Computed values

r²SCAN gives a Ga atom (bonded to 4 O; 3.52 Å from the defect) at an O vacancy (charge 0; the missing O was bonded to 2 In, 1 Ga and 1 Zn; nearest metals Ga at 1.8 Å, In at 2.1 Å, In at 2.1 Å, Zn at 2.5 Å and Ga at 3.5 Å) in amorphous In-Ga-Zn oxide (In:Ga:Zn = 5:1:3) (remark: not checked against measurements; a learned potential made the glass; with the core hole its sign may differ) an initial-state gallium 1s core-electron binding energy minus its mean value in the film without defects of 0.06 eV and a Ga 1s binding energy shift without final-state effects, relative to the same atom in the absence of the defect of -0.25 eV.

r²SCAN gives a Ga atom (bonded to 4 O; to 5 O without the defect; 3.95 Å from the defect) at an O vacancy (charge +2; the missing O was bonded to 1 In, 1 Ga and 1 Zn; nearest metals In at 2.2 Å, Ga at 2.4 Å, Zn at 2.7 Å, Zn at 2.8 Å and In at 3.2 Å) in InGaZnO₄ with an amorphous structure (remark: not checked against measurements; a learned potential made the glass; without the cell's charged background, about 0.2 eV higher per unit of positive charge; with the core hole its sign may differ) an initial-state gallium 1s core-electron binding energy minus its mean value in the film without defects of -0.17 eV and a Ga 1s binding energy shift without final-state effects, relative to the same atom in the absence of the defect of -0.17 eV.

r²SCAN gives a Ga atom (with a share of the trapped electrons; neighbours O at 1.82, 1.89 and 1.89 Å; nearest metal Ga at 2.52 Å; 1.57 Å from the defect) at an O vacancy (charge 0; the missing O was bonded to 2 Ga and 1 Zn; nearest metals Ga at 1.5 Å, Ga at 1.6 Å, Zn at 2.0 Å, Zn at 2.7 Å and Zn at 3.6 Å) in amorphous Ga-Zn-O with Ga:Zn = 1:2 (remark: not checked against measurements; a learned potential made the glass; with the core hole its sign may differ) an initial-state gallium 1s core-electron binding energy minus its mean value in the film without defects of 0.12 eV and a Ga 1s binding energy shift without final-state effects, relative to the same atom in the absence of the defect of 0.36 eV.

r²SCAN gives a Ga atom (bonded to 4 O; 3.09 Å from the defect) at an O vacancy (charge +2; the missing O was bonded to 1 In, 1 Ga and 2 Zn; nearest metals Zn at 2.6 Å, Zn at 2.9 Å, Ga at 3.1 Å, In at 3.1 Å and In at 3.4 Å) in non-crystalline In–Ga–Zn oxide with [In]:[Ga]:[Zn] = 3:1:2 (remark: not checked against measurements; a learned potential made the glass; includes a lasting rearrangement of the glass; without the cell's charged background, about 0.2 eV higher per unit of positive charge; with the core hole its sign may differ) an initial-state gallium 1s core-electron binding energy minus its mean value in the film without defects of -0.24 eV and a Ga 1s binding energy shift without final-state effects, relative to the same atom in the absence of the defect of -0.32 eV.

r²SCAN gives a Ga atom (bonded to 4 O; 3.68 Å from the defect) at interstitial H (charge -1; as H on metal; nearest metals Ga at 1.6 Å, Ga at 2.4 Å, Zn at 2.4 Å, Ga at 2.8 Å and Zn at 2.9 Å) in non-crystalline In–Ga–Zn oxide with [In]:[Ga]:[Zn] = 1:3:2 (remark: not checked against measurements; a learned potential made the glass; usually not the lowest form at this charge; includes a lasting rearrangement of the glass; without the cell's charged background, about 0.2 eV higher per unit of positive charge; with the core hole its sign may differ) an initial-state gallium 1s core-electron binding energy minus its mean value in the film without defects of 0.04 eV and a Ga 1s binding energy shift without final-state effects, relative to the same atom in the absence of the defect of -0.07 eV.

r²SCAN predicts that a Ga atom (bonded to 5 O; 2.33 Å from the defect) at interstitial H (charge +1; as a hydroxyl; nearest metals Ga at 2.3 Å, Zn at 2.5 Å, In at 2.6 Å, In at 2.9 Å and Ga at 2.9 Å) in non-crystalline In–Ga–Zn oxide with [In]:[Ga]:[Zn] = 1:3:6 (remark: not checked against measurements; a learned potential made the glass; without the cell's charged background, about 0.2 eV higher per unit of positive charge; with the core hole its sign may differ) has an initial-state gallium 1s core-electron binding energy minus its mean value in the film without defects of -0.06 eV and a Ga 1s binding energy shift without final-state effects, relative to the same atom in the absence of the defect of 0.20 eV.

r²SCAN predicts that a Ga atom (bonded to 4 O; 3.58 Å from the defect) at an O vacancy holding one H (charge +1; as H on metal; the missing O was bonded to 4 Ga; nearest metals Ga at 1.8 Å, Ga at 2.1 Å, Ga at 2.2 Å, Ga at 2.3 Å and Ga at 3.4 Å) in Ga₂O₃ with an amorphous structure (remark: not checked against measurements; a learned potential made the glass; without the cell's charged background, about 0.2 eV higher per unit of positive charge; with the core hole its sign may differ) has an initial-state gallium 1s core-electron binding energy minus its mean value in the film without defects of 0.31 eV and a Ga 1s binding energy shift without final-state effects, relative to the same atom in the absence of the defect of 0.05 eV.

r²SCAN gives a Ga atom (bonded to 4 O; 3.63 Å from the defect) at an O vacancy holding one H (charge +1; as H on metal; the missing O was bonded to 1 In, 1 Ga and 2 Zn; nearest metals Zn at 2.0 Å, Zn at 2.0 Å, In at 2.2 Å, Ga at 2.5 Å and Zn at 3.4 Å) in non-crystalline In–Ga–Zn oxide with [In]:[Ga]:[Zn] = 1:1:2 (remark: not checked against measurements; a learned potential made the glass; without the cell's charged background, about 0.2 eV higher per unit of positive charge; with the core hole its sign may differ) an initial-state gallium 1s core-electron binding energy minus its mean value in the film without defects of 0.15 eV and a Ga 1s binding energy shift without final-state effects, relative to the same atom in the absence of the defect of 0.11 eV.

r²SCAN gives a Ga atom (bonded to 4 O; 3.54 Å from the defect) at an O vacancy (charge 0; the missing O was bonded to 1 In and 2 Ga; nearest metals In at 1.6 Å, Ga at 1.7 Å, Ga at 2.1 Å, Ga at 3.5 Å and Ga at 3.7 Å) in amorphous In-Ga-Zn oxide (In:Ga:Zn = 1:2:1) (remark: not checked against measurements; a learned potential made the glass; with the core hole its sign may differ) an initial-state gallium 1s core-electron binding energy minus its mean value in the film without defects of -0.38 eV and a Ga 1s binding energy shift without final-state effects, relative to the same atom in the absence of the defect of -0.25 eV.

r²SCAN predicts that a Ga atom (bonded to 4 O; 2.60 Å from the defect) at interstitial H (charge -1; as a hydroxyl; nearest metals Ga at 2.3 Å, Zn at 2.5 Å, Ga at 2.6 Å, In at 2.8 Å and In at 2.8 Å) in non-crystalline In–Ga–Zn oxide with [In]:[Ga]:[Zn] = 3:2:1 (remark: not checked against measurements; a learned potential made the glass; metals trap two of the electrons, and in HSE06 such forms are almost never as stable as charge +1; includes a lasting rearrangement of the glass; without the cell's charged background, about 0.2 eV higher per unit of positive charge; with the core hole its sign may differ) has an initial-state gallium 1s core-electron binding energy minus its mean value in the film without defects of 0.39 eV and a Ga 1s binding energy shift without final-state effects, relative to the same atom in the absence of the defect of 0.27 eV.

r²SCAN gives a Ga atom (bonded to 5 O; to 4 O without the defect; 3.04 Å from the defect) at interstitial H (charge -1; as a hydroxyl; nearest metals Ga at 2.5 Å, Ga at 2.5 Å, Zn at 2.9 Å, Ga at 3.0 Å and Ga at 3.2 Å) in amorphous Ga-Zn-O with Ga:Zn = 2:1 (remark: not checked against measurements; a learned potential made the glass; metals trap two of the electrons, and in HSE06 such forms are almost never as stable as charge +1; includes a lasting rearrangement of the glass; without the cell's charged background, about 0.2 eV higher per unit of positive charge; with the core hole its sign may differ) an initial-state gallium 1s core-electron binding energy minus its mean value in the film without defects of 0.36 eV and a Ga 1s binding energy shift without final-state effects, relative to the same atom in the absence of the defect of 0.09 eV.

r²SCAN gives a Ga atom (bonded to 4 O; 3.21 Å from the defect) at an O vacancy (charge 0; the missing O was bonded to 2 In and 2 Zn; nearest metals In at 1.7 Å, Zn at 2.1 Å, In at 2.2 Å, Zn at 2.6 Å and Ga at 3.2 Å) in non-crystalline In–Ga–Zn oxide with [In]:[Ga]:[Zn] = 3:1:1 (remark: not checked against measurements; a learned potential made the glass; with the core hole its sign may differ) an initial-state gallium 1s core-electron binding energy minus its mean value in the film without defects of 0.19 eV and a Ga 1s binding energy shift without final-state effects, relative to the same atom in the absence of the defect of 0.05 eV.

r²SCAN predicts that a Ga atom (bonded to 4 O; 3.51 Å from the defect) at an O vacancy (charge 0; the missing O was bonded to 3 In and 1 Ga; nearest metals Ga at 1.6 Å, In at 1.9 Å, In at 2.4 Å, In at 2.4 Å and Ga at 3.5 Å) in amorphous In-Ga-Zn oxide (In:Ga:Zn = 2:1:2) (remark: not checked against measurements; a learned potential made the glass; with the core hole its sign may differ) has an initial-state gallium 1s core-electron binding energy minus its mean value in the film without defects of -0.12 eV and a Ga 1s binding energy shift without final-state effects, relative to the same atom in the absence of the defect of 0.02 eV.

r²SCAN predicts that a Ga atom (bonded to 4 O; 3.92 Å from the defect) at an O vacancy (charge 0; the missing O was bonded to 3 In; nearest metals In at 1.6 Å, In at 2.0 Å, In at 2.2 Å, Ga at 3.0 Å and Zn at 3.2 Å) in amorphous In-Ga-Zn oxide (In:Ga:Zn = 4:2:3) (remark: not checked against measurements; a learned potential made the glass; with the core hole its sign may differ) has an initial-state gallium 1s core-electron binding energy minus its mean value in the film without defects of 0.26 eV and a Ga 1s binding energy shift without final-state effects, relative to the same atom in the absence of the defect of 0.15 eV.

r²SCAN gives a Ga atom (bonded to 4 O; 3.69 Å from the defect) at interstitial H (charge -1; as H on metal; nearest metals Zn at 1.6 Å, Zn at 1.7 Å, Zn at 2.2 Å, Zn at 2.8 Å and Zn at 3.2 Å) in amorphous Ga-Zn-O with Ga:Zn = 1:5 (remark: not checked against measurements; a learned potential made the glass; usually not the lowest form at this charge; includes a lasting rearrangement of the glass; without the cell's charged background, about 0.2 eV higher per unit of positive charge; with the core hole its sign may differ) an initial-state gallium 1s core-electron binding energy minus its mean value in the film without defects of -0.34 eV and a Ga 1s binding energy shift without final-state effects, relative to the same atom in the absence of the defect of -0.03 eV.

r²SCAN predicts that a Ga atom (bonded to 4 O; 3.15 Å from the defect) at an O vacancy (charge 0; the missing O was bonded to 1 In, 1 Ga and 1 Zn; nearest metals Ga at 1.5 Å, In at 1.7 Å, Zn at 2.0 Å, Ga at 3.1 Å and Zn at 3.5 Å) in non-crystalline In–Ga–Zn oxide with [In]:[Ga]:[Zn] = 2:1:1 (remark: not checked against measurements; a learned potential made the glass; with the core hole its sign may differ) has an initial-state gallium 1s core-electron binding energy minus its mean value in the film without defects of 0.23 eV and a Ga 1s binding energy shift without final-state effects, relative to the same atom in the absence of the defect of -0.01 eV.